Simulation summary

With PBEsol, we obtain for GB diffusion of Cl in the Σ5 (210)[001] symmetric tilt GB of fcc Ag (remark: the same calculation in r2SCAN missed its lab check) a segregation energy referenced to the solute's lowest-energy site in bulk Ag (negative values favor segregation) of -0.67 eV.